DFT results

TaS2, 2D sheet / r²SCAN / electron work function: 6.03 eV